First-principles data

compound, case, functional, remark, result
the reaction Pt(CH3)2(CO)2* + O* → Pt(CH2)(CH3)(CO)2* + OH* on Pt(111), -, harmonic transition-state theory on rev-vdW-DF2, this method missed its lab check on barriers, "log10 of the forward rate coefficient in s⁻¹ per surface site at 200 °C, for unit coverages of the reactants -1.3; log10 of the forward rate coefficient in s⁻¹ per surface site at 300 °C, for unit coverages of the reactants 1.2; log10 of the forward rate coefficient in s⁻¹ per surface site at 400 °C, for unit coverages of the reactants 2.9"
decomposition of adsorbed CCO to adsorbed CO and adsorbed atomic carbon on Al/Ru-terminated RuAl(110), -, harmonic transition-state theory on optB88-vdW//rev-vdW-DF2, the same calculation in rev-vdW-DF2 missed its lab check on barriers, "200 °C forward rate constant, log10(k/s⁻¹) 8.5; 300 °C forward rate constant, log10(k/s⁻¹) 9.3; 400 °C forward rate constant, log10(k/s⁻¹) 9.9; 300 °C reverse rate constant per site at unit coverages, log10(k/s⁻¹) -0.9"
amorphous In-Ga-Zn-O (In:Ga:Zn = 2:3:1), "Ga atom (bonded to 5 O at 1.84 to 2.31 Å), melt-quench model no. 8, without defects", LAK on r2SCAN geometries, such values missed their lab check; a learned potential made the glass, C_Q(⁷¹Ga) -11.9 MHz
SiHCl3 on an otherwise clean Ti(0001) surface, "adsorbed as the whole molecule, 0.84 per square nanometre", r2SCAN+rVV10, "the slab's magnetism is unchecked; the slab's magnetism is probably much exaggerated; at best metastable, as a reacted form is lower in r2SCAN+rVV10", adsorption-induced work function change -0.77 eV; unsigned net spin moment of the adsorbate by Hirshfeld population analysis 0.42 μB
bare Ta(110), "ordered monolayer of the thiol C18H38S (R-SH → RS* + ½ H2, R = octadecyl), 4.35 molecules per nm², 1 per cell", rev-vdW-DF2, not checked against measurements, reaction energy per molecule relative to the uncoated surface and gas-phase molecules (negative = favorable) -4.21 eV; grafting energy per unit area from the vapour onto the ungrafted surface (negative = favourable) -18.3 eV/nm²; work function of the unfunctionalized surface 5.04 eV
amorphous-phase Ga2O3, "O atom (bonded to 3 Ga; 3.64 Å from the defect) at interstitial H (charge +1; as a hydroxyl; nearest metals Ga at 2.4 Å, Ga at 2.5 Å, Ga at 2.5 Å, Ga at 2.6 Å and Ga at 3.0 Å)", r2SCAN meta-GGA, such values missed their lab check; a learned potential made the glass, ¹⁷O QCC (C_Q) 5.42 MHz; EFG asymmetry parameter η 0.48
bare α-Al2O3(1-102), "surface O atom (bonded to 3 Al, and to Hf of the adsorbate; 0.2 Å above the adsorbate-free surface's top heavy atom; one of 2 alike) beside intact adsorbed HfCl4, coverage 0.82 per nm²", r2SCAN ΔSCF on r2SCAN+rVV10 geometries, "its lab check passed, but had no case like this", "O 1s BE (vs. E_vac of the adsorbate-free surface, one-point calibration to experiment) 535.70 eV; ΔEB(O 1s) relative to the substrate line -0.32 eV; O 1s CLS in the initial-state approximation, relative to the substrate peak 0.09 eV; final-state (screening) contribution to the O 1s binding energy shift from the substrate line -0.41 eV"
cubic boron arsenide, "complex of As on the B site and a Be dopant on a B site, charge +1, atom: As with 4 As at 2.34 to 2.36 Å, part of the defect", HSE06 ΔSCF on r2SCAN geometries, such values missed their lab check; one k-point can split like atoms by about 0.3 eV, As 3d XPS chemical shift relative to the defect-free host 1.37 eV